DFT results

Co2Cu3 (space group Immm) was studied in EAM (force field), where its bulk modulus K equals 131 GPa. Within DFT (PBE), Al4La3O12Y (space group Im-3m) is found to have a me* of 0.56 m_0. Within DFT (PBE), Nb substituting for Ti (site 2 of 2) in HfTi3O8 (space group Immm) (16.7% Nb) is found to have a computed maximum bandgap in the neighbourhood of the Fermi energy of 2.033 eV and a computed occupied-unoccupied gap of 0.000 eV. Within SevenNet-l3i5 (machine-learned potential), a neutral oxygen monovacancy in ordered Mg0.5Zn0.5O (space group R-3m) (-3% biaxial strain in the (0001) plane (cubic {111}), 28-atom supercell, referenced to the pure elements) is found to have a defect formation enthalpy ΔHf of 5.0 eV. The (11-20) surface of CdZnTe2 (space group P3m1) (8.8 Å film) was studied in SevenNet-0 (machine-learned potential), where its surface energy equals 0.1 J/m^2. A neutral fluorine monovacancy in CdF6Pt (space group R-3) (32-atom host supercell) was studied in DFT (PBEsol), where its net spin magnetisation per cell equals 1 μ_B and its highest spin moment of any atom equals 0.422 μ_B. The (110) face of BiI4Li (space group Imma) (6.3 Å thick film) was studied in DFT (PBE), where its mean nearest-neighbour (NN) spacing equals 2.862 angstrom, its slab thickness d between the centres of the outermost atoms equals 4.389 angstrom and its smallest interatomic separation equals 2.806 angstrom. The (100) face of CdPt2Sr2 (space group Immm) (9.1 Å thick film) was studied in MACE-MPA-0 (machine-learned potential), where its surface energy equals 0.7 J/m^2. Within PW91, Al substituting for Co in Co4HfZrSi4 (space group P4/mmm) (12.5% Al) is found to have a density of states N(E) averaged over approximately EF ± 0.4 eV of 0.548 states/eV per atom. A two-dimensional crystal of hexagonal GaS (3-layer slab) was studied in PBE+D3, where its ionization energy equals 5.9 eV. When GaS (P63/mmc) is measured, the ionisation energy is 6.5 eV. Within r2SCAN+SOC, AgLiNbTaTe6 (space group Cm) (remark: doubtful: it includes the strain energy of another functional's geometry) is found to have an enthalpy of formation of -0.4 eV per atom. A thin film exposing the (110) face of Li (approximately 11 Å thick, with Mg on the outermost Li sites) was studied in r2SCAN meta-GGA, where its work function equals 3.6 eV. ordered Mo0.5W0.5Si2 (space group Cmmm) was studied in DFT (PBEsol), where its a-axis length equals 4.525 angstrom, its b equals 7.828 angstrom, its c-axis lattice parameter equals 4.527 angstrom, its density equals 8.120 g cm⁻³, its mean nearest-neighbour (NN) spacing equals 2.594 angstrom and its smallest interatomic separation equals 2.585 angstrom. The (001) face of MoSi6W2 (space group C222) (6.6 Å thick film) was studied in DFT (PBE), where its work function equals 4.4 eV. Within PBE+D3(BJ), BiSbSeTe2 (space group Pm) is found to have a V/N of 31 A^3/atom. Within PBE+D3(BJ), carbon incorporated on the nitrogen sublattice in tetragonal H2LiN (12.5% C substitution) is found to have a net spin magnetisation per cell of 1 μ_B and a highest spin moment of any atom of 0.667 μ_B.